Calculated properties

product complex of the gas-phase protolysis Cu(P(CH3)3)Cp + CH3OH → Cu(P(CH3)3)(CH3O) + CpH, 2S+1 = 1; ωB97X-D3(BJ); Cu–C distance (bond broken in the reaction): 2.04 angstrom; MBO(Cu–C) for the bond broken during the reaction: 1.08; H–O distance (bond broken in the reaction): 3.23 angstrom; MBO(H–O) for the bond broken during the reaction: 0.00; Cu-O bond distance (bond that forms during the reaction): 1.88 angstrom; Mayer bond order (MBO) of the Cu–O bond created during the reaction: 0.67